Computed values

[DFT-r2SCAN] diamond-cubic Ge [Fd-3m], In on Ge's site next to a vacancy of Ge, at the measured lattice, charge -1 (remark: such values missed their lab check; the ground state's spin is unsure; one k-point can split like atoms by about 0.3 eV): initial-state contribution to the Ge 2p XPS binding-energy shift from the pristine crystal, averaged over 2 atoms 2.8 Å from the defect centre = -0.65 eV, initial-state contribution to the Ge 2p XPS binding-energy shift from the pristine crystal, averaged over 4 atoms 2.9 Å from the defect centre = -0.26 eV, initial-state Ge 2p core-level binding-energy shift relative to the perfect crystal, averaged over 4 atoms 4.2 Å from the defect center (3rd highest value among 3 site types at that distance) = -0.42 eV, mean initial-state Ge 2p binding energy shift from the pristine crystal for 2 atoms at 4.2 Å from the defect centre, 2nd highest in value of 3 inequivalent sets there = -0.36 eV, average Ge 2p BE shift vs. the defect-free crystal in the initial-state approximation (3 atoms 4.2 Å from the defect centre, highest-valued of 3 groups at this distance) = -0.28 eV, germanium 2p initial-state chemical shift in binding energy, referenced to the perfect lattice and averaged over the 2 atoms in the lower-valued of 2 distinct sets lying 4.9 Å from the centre of the defect = -0.21 eV
[DFT-r2SCAN] α-quartz germanium oxide [P3_121, no. 152], vacancy–fluorine defect pair (v_{Ge}–F_{O}), charge -1 (remark: such values missed their lab check): ΔEB(Ge 2p) w.r.t. perfect bulk (initial-state approx., 1 atom, 3.6 Å from defect center) = -0.25 eV, ΔEB(O 1s) w.r.t. perfect bulk (initial-state approx., 1 atom, 3.7 Å from defect center) = -0.53 eV, ΔEB(O 1s) w.r.t. perfect bulk (initial-state approx., 1 atom, 3.8 Å from defect center) = -0.29 eV, ΔEB(O 1s) w.r.t. perfect bulk (initial-state approx., 1 atom, 4.0 Å from defect center) = -0.43 eV, ΔEB(Ge 2p) w.r.t. perfect bulk (initial-state approx., 1 atom, 4.3 Å from defect center) = -1.14 eV, ΔEB(O 1s) w.r.t. perfect bulk (initial-state approx., 1 atom, 4.5 Å from defect center) = -1.22 eV